| crystal | symmetry | functional | remark | result |
|---|---|---|---|---|
| HgZnSn2Bi4 | I-4 | r2SCAN+SOC | doubtful: it includes the strain energy of another functional's geometry | enthalpy of formation 0.08 eV/atom |
| KNbTe2 | P-6m2 | TASK | - | hole effective mass (harmonic mean over directions) 0.860 m₀ |
| Cd3HgTe4 | Pm | SevenNet-l3i5 (machine-learned potential) | - | volume 36.6 Å³ per atom |
| rhombohedral BaBiO3 | R-3 | vdW-DF2 | - | enthalpy of formation -2.12 eV/atom |
| TiTaV2Ge2 | P4mm | WC | doubtful: it includes the strain energy of another functional's geometry | enthalpy of formation -0.53 eV/atom |
| ErCoAg | Imma | r2SCAN+SOC | doubtful: the average over energy may be far from the value at the Fermi level itself, and can even change the other way | D(E) averaged from about 0.2 eV below to about 0.2 eV above E_F 1.374 states/eV per atom |
| TaRhCo4 | F-43m | MACE-MPA-0 (machine-learned potential) | - | G_H 95.61 GPa; VRH Young's modulus 253.2 GPa; c11 364.2 GPa; c12 177.9 GPa; c44 97.30 GPa; Poisson's ratio (Voigt–Reuss–Hill average) 0.324 |
| LaAlTa2O8 | Imm2 | HSE06 | - | mass density 6.923 g/cm³; mean NN distance 1.908 angstrom; unit-cell edge length a 6.372 angstrom; unit-cell edge length b 7.003 angstrom; unit-cell parameter c 7.050 angstrom; mean distance d_avg of the 6 nearest atoms from the La site 2.399 angstrom |